gaseous CuCp2, name: bis(cyclopentadienyl)copper | ωB97X-D3(BJ) | shortest Cu-C distance (center to ligand) 2.109 Å | longest Cu-C distance (center to ligand) 2.482 Å | Cp-Cu-Cp angle 180 degrees
gaseous CuCp(CO), name: carbonyl(cyclopentadienyl)copper | ωB97X-D3(BJ) | shortest Cu-C distance (center to ligand) 1.801 Å | longest Cu-C distance (center to ligand) 2.192 Å | C-Cu-Cp angle 180 degrees
gaseous CuCp(py)⁺, doublet, cation of: (cyclopentadienyl)(pyridine)copper | ωB97X-D3(BJ) | shortest Cu-C distance (center to ligand) 2.160 Å | longest Cu-C distance (center to ligand) 2.290 Å | Cu-N distance 1.934 Å | Cp-Cu-N angle 159 degrees
gaseous CuCp(C2H4), name: (cyclopentadienyl)(ethylene)copper | ωB97X-D3(BJ) | shortest Cu-C distance (center to ligand) 2.017 Å | longest Cu-C distance (center to ligand) 2.215 Å | C2H4-Cu-Cp angle 180 degrees
gaseous CuCp(SMe2), name: (cyclopentadienyl)(dimethyl sulfide)copper | ωB97X-D3(BJ) | shortest Cu-C distance (center to ligand) 2.167 Å | longest Cu-C distance (center to ligand) 2.309 Å | Cu-S distance 2.166 Å | Cp-Cu-S angle 162 degrees
gaseous CuCp(NMe3) | PBE0-D3(BJ) | shortest Cu-C distance (centre to ligand) 2.186 Å | longest Cu-C distance (centre to ligand) 2.208 Å | Cu-N distance (centre to ligand) 1.961 Å | intrinsic atomic orbital charge on the central Cu 0.76 e | Bader charge on the central Cu 0.50 e